First-principles data

* bilayer of α-In2Se3-type In2S3 (fourfold side down) on α-In2Se3-type In2S3 (fourfold side up) in AcBbA AbBcA stacking, vertical pressure P_z = 4 GPa, site labels in bottom-up order, uppercase anions: optB86b-vdW (remark: not checked against measurements; a layer's own planes slip at some shifts, so it may keep its form only by symmetry) energy (enthalpy) relative to AcBbA BcCaB stacking 330.32 meV per unit cell, distance from the top atomic plane of the lower layer to the bottom atomic plane of the upper layer 3.244 Å